Within RPBE//rev-vdW-DF2, the dissociation of adsorbed CH2N into adsorbed HCN and H on Mo(110) is found to have a transition-state energy relative to the adsorbed reactant of 0.49 eV.
the dissociation of adsorbed CHNH into adsorbed CNH and H on Ru(0001) was studied in rev-vdW-DF2 (remark: this method missed its lab check), where its transition-state energy relative to the adsorbed reactant equals 0.76 eV.